First-principles data

[vdW-DF-cx] GaB2AlN3As (Pm, No. 6) (remark: doubtful: it includes the strain energy of another functional's geometry): mixing energy relative to Ga3AlN3As and B3AlN3As in the Pm structure = 89.26 meV/atom